First-principles data

Compound & Symmetry & Theory & Remark & InSb–AlSb mixing energy (Cmcm endmembers as reference) [meV atom⁻¹] \\
\hline
Al11InSb12 & Cm & SOGGA & doubtful: it includes the strain energy of another functional's geometry & 9.077 \\